formula; system; theory; remark; result
gaseous Co(CO)3(NO); name: tricarbonyl(nitrosyl)cobalt; CCSD(T)//ωB97X-D3(BJ); -; VIE 8.51 eV
gaseous SiPhF3; name: trifluoro(phenyl)silane; CCSD(T)//ωB97X-D3(BJ); not checked against measurements; "VIE 9.91 eV; adiabatic ionisation energy 9.56 eV"
gaseous GeH3(hmds); name: (bis(trimethylsilyl)amino)germane; ωB97M-V//ωB97X-D3(BJ); not checked against measurements; "VIE 8.61 eV; adiabatic ionisation energy 8.06 eV"
gaseous LaCl2(OtBu); name: (tert-butoxo)dichlorolanthanum; PBE0-D3(BJ)//ωB97X-D3(BJ); not checked against measurements; "VIE 9.49 eV; adiabatic ionisation energy 8.86 eV; EA (vertical) 1.00 eV; EA (adiabatic) 1.05 eV; VDE of the anion 1.21 eV"